Within rigid-ion Morse (force field), Ti2ZrBa3O9 [Cmmm, no. 65] is found to have a volume of 13.5 Å^3/atom.
Within GGA-PBE, CaPdBr6 [R-3] is found to have a reciprocal of the direction-averaged inverse hole effective mass of 2.938 m_0, a Voigt–Reuss–Hill shear modulus of 8.95 GPa, an E_VRH of 23.36 GPa, a single-crystal elastic constant C11 of 28.49 GPa and a single-crystal elastic constant C12 of 9.46 GPa.